Mg4SSe2Te in P3m1 | GGA-PBE (remark: doubtful: it includes the strain energy of another functional's geometry) | formation energy: -1.18 eV/atom
RuFe in Cmmm | GGA-PBE | formation energy: 0.26 eV/atom
AuBiTeSe in R3m, no. 160 | r²SCAN (remark: doubtful: it includes the strain energy of another functional's geometry) | formation energy: -0.09 eV/atom
SnSiO4 in C2, no. 5 | MACE-MPA-0 (machine-learned potential) | formation energy: -2.21 eV/atom